## amorphous silicon nitride with 20 at.% incorporated H (SiN:H, simulated as Si₄₄N₆₂H₂₆), reaction Si-H + NH3 → Si-NH2 + H2 of one molecule with one Si-H bond, at one 1.46 Å bond picked as typical, with the attacked Si bonded to 1 H and 3 N, and the leaving H to 1 Si, with the molecule beside it, before it reacts
r²SCAN+rVV10 results
remark: the glass is a bond-switching model
separation between the Si under attack and the departing H: 1.47 Å
distance from the molecule-derived N to the attacked Si site: 3.41 Å
internuclear distance r from the transferred H to the N of the attacking molecule: 1.02 Å
H–H distance between the leaving and transferred atoms: 2.93 Å